First-principles data

CoCp(CO)2 adsorbed on Si(111), with one CH3 on each top Si atom, coverage 0.87 per nm², intact
functional: r2SCAN+rVV10
E_def(surface): 0.00 eV
adsorbate distortion energy: 0.00 eV
adsorbate-surface interaction energy E_int at the adsorbed geometry: -0.43 eV
nonlocal dispersion contribution to the adsorption energy: -0.30 eV

N2O adsorbed on Si0.5Ge0.5(100)-(2×1), with one Cl on each dimer atom, coverage 0.82 per nm², intact
functional: r2SCAN+rVV10
remark: one random arrangement of the alloy; at best metastable, as a reacted form is lower in r2SCAN+rVV10
E_def(surface): 0.09 eV
adsorbate distortion energy: 0.00 eV
adsorbate-surface interaction energy E_int at the adsorbed geometry: -0.34 eV
nonlocal dispersion contribution to the adsorption energy: -0.21 eV
change in zero-point vibrational energy on adsorption: 0.03 eV
highest harmonic wavenumber of the adsorbate: 2357 1/cm

iPrOH adsorbed on bare rutile TiO2(110), molecularly adsorbed at 0.87 per nm²
functional: r2SCAN+rVV10
E_def(surface): 0.33 eV
adsorbate distortion energy: 0.11 eV
adsorbate-surface interaction energy E_int at the adsorbed geometry: -1.95 eV
nonlocal dispersion contribution to the adsorption energy: -0.36 eV

OH adsorbed on Pt(111), with a quarter layer of O in fcc hollows (2×2), coverage 0.94 per nm², intact
functional: r2SCAN+rVV10
remark: the program warned about an electronic state
E_def(surface): 0.04 eV
adsorbate distortion energy: 0.00 eV
adsorbate-surface interaction energy E_int at the adsorbed geometry: -2.28 eV
nonlocal dispersion contribution to the adsorption energy: -0.15 eV
change in zero-point vibrational energy on adsorption: 0.12 eV
highest harmonic wavenumber of the adsorbate: 3732 1/cm

MgCp2 adsorbed on 4H-SiC(0001), with one H on each top Si atom, coverage 1.02 per nm², intact
functional: r2SCAN+rVV10
E_def(surface): 0.00 eV
adsorbate distortion energy: 0.00 eV
adsorbate-surface interaction energy E_int at the adsorbed geometry: -0.37 eV
nonlocal dispersion contribution to the adsorption energy: -0.29 eV

HBr adsorbed on OH/H₂O-terminated AlN(0001), 3 OH and 1 H₂O per 4 top Al atoms, molecularly adsorbed at 1.00 per nm²
functional: r2SCAN+rVV10
remark: the slab has an unscreened polarization field; the surface is metastable, as it has a lower form; at best metastable, as a reacted form is lower in r2SCAN+rVV10
E_def(surface): 0.05 eV
adsorbate distortion energy: 0.00 eV
adsorbate-surface interaction energy E_int at the adsorbed geometry: -0.29 eV
nonlocal dispersion contribution to the adsorption energy: -0.12 eV
change in zero-point vibrational energy on adsorption: 0.04 eV
highest harmonic wavenumber of the adsorbate: 2428 1/cm

Ta(NMe2)5 adsorbed on aminated monoclinic HfO2(001), with 3.8 bridging NH2 and 3.8 bridging OH per nm², molecularly adsorbed at 0.95 per nm²
functional: r2SCAN+rVV10
remark: the surface is metastable, as it has a lower form
E_def(surface): 0.01 eV
adsorbate distortion energy: 0.07 eV
adsorbate-surface interaction energy E_int at the adsorbed geometry: -1.18 eV
nonlocal dispersion contribution to the adsorption energy: -0.89 eV

HfCp(NMe2)3 adsorbed on fluorinated bixbyite Y2O3(111), with 3.1 bridging F per nm², molecularly adsorbed at 0.52 per nm²
functional: r2SCAN+rVV10
E_def(surface): 0.25 eV
adsorbate distortion energy: 1.33 eV
adsorbate-surface interaction energy E_int at the adsorbed geometry: -3.48 eV
nonlocal dispersion contribution to the adsorption energy: -0.98 eV

ZrCp(NMe2)3 adsorbed on α-cristobalite SiO2(101) with 4.9 F per nm², coverage 0.61 per nm², intact
functional: r2SCAN+rVV10
remark: at best metastable, as a reacted form is lower in r2SCAN+rVV10
E_def(surface): 0.01 eV
adsorbate distortion energy: 0.02 eV
adsorbate-surface interaction energy E_int at the adsorbed geometry: -0.67 eV
nonlocal dispersion contribution to the adsorption energy: -0.49 eV

WF6 adsorbed on bare Nb(110), coverage 0.81 per nm², intact
functional: r2SCAN+rVV10
remark: partly dissociated, with a bond stretched by over 18%; at best metastable, as a reacted form is lower in r2SCAN+rVV10
E_def(surface): 0.33 eV
adsorbate distortion energy: 4.94 eV
adsorbate-surface interaction energy E_int at the adsorbed geometry: -8.43 eV
nonlocal dispersion contribution to the adsorption energy: -0.48 eV

acetylacetone (enol) adsorbed on bare Cu(110), coverage 0.93 per nm², intact
functional: r2SCAN+rVV10
E_def(surface): 0.13 eV
adsorbate distortion energy: 0.48 eV
adsorbate-surface interaction energy E_int at the adsorbed geometry: -1.85 eV
nonlocal dispersion contribution to the adsorption energy: -0.60 eV

N₂ on bare h-La₂O₃(0001), molecularly adsorbed at 0.83 per nm²
functional: r2SCAN+rVV10
E_def(surface): 0.00 eV
adsorbate distortion energy: 0.00 eV
adsorbate-surface interaction energy E_int at the adsorbed geometry: -0.21 eV
nonlocal dispersion contribution to the adsorption energy: -0.09 eV
change in zero-point vibrational energy on adsorption: 0.03 eV
highest harmonic wavenumber of the adsorbate: 2426 1/cm

N₂O(ads) on clean Ni(111), molecularly adsorbed at 1.20 per nm²
functional: r2SCAN+rVV10
remark: at best metastable, as a reacted form is lower in r2SCAN+rVV10
E_def(surface): 0.24 eV
adsorbate distortion energy: 4.07 eV
adsorbate-surface interaction energy E_int at the adsorbed geometry: -5.22 eV
nonlocal dispersion contribution to the adsorption energy: -0.28 eV
change in zero-point vibrational energy on adsorption: -0.03 eV
highest harmonic wavenumber of the adsorbate: 1092 1/cm

HBr/GaN(101̄0)-(OH,H) with one OH on every top Ga and one H on every top N, molecularly adsorbed at 1.01 per nm²
functional: r2SCAN+rVV10
remark: at best metastable, as a reacted form is lower in r2SCAN+rVV10
E_def(surface): 0.05 eV
adsorbate distortion energy: 0.00 eV
adsorbate-surface interaction energy E_int at the adsorbed geometry: -0.37 eV
nonlocal dispersion contribution to the adsorption energy: -0.16 eV
change in zero-point vibrational energy on adsorption: 0.04 eV
highest harmonic wavenumber of the adsorbate: 2574 1/cm

MoO₂Cl₂ on bare Ge(111)-(2×2) featuring adatoms and rest atoms, molecularly adsorbed at 0.60 per nm²
functional: r2SCAN+rVV10
remark: partly dissociated, with a bond stretched by over 18%; a bond of the surface opens
E_def(surface): 1.64 eV
adsorbate distortion energy: 4.10 eV
adsorbate-surface interaction energy E_int at the adsorbed geometry: -7.26 eV
nonlocal dispersion contribution to the adsorption energy: -0.39 eV
change in zero-point vibrational energy on adsorption: 0.00 eV
highest harmonic wavenumber of the adsorbate: 1024 1/cm

EtOH adsorbed on bare WC(0001), ending in W, molecularly adsorbed at 1.14 per nm²
functional: r2SCAN+rVV10
E_def(surface): 0.06 eV
adsorbate distortion energy: 0.03 eV
adsorbate-surface interaction energy E_int at the adsorbed geometry: -1.16 eV
nonlocal dispersion contribution to the adsorption energy: -0.28 eV

NiCp2 adsorbed on Ru(0001), with a quarter layer of O in hcp hollows (2×2), molecularly adsorbed at 0.99 per nm²
functional: r2SCAN+rVV10
remark: partly dissociated, with a bond stretched by over 18%
E_def(surface): 0.20 eV
adsorbate distortion energy: 4.54 eV
adsorbate-surface interaction energy E_int at the adsorbed geometry: -6.42 eV
nonlocal dispersion contribution to the adsorption energy: -1.12 eV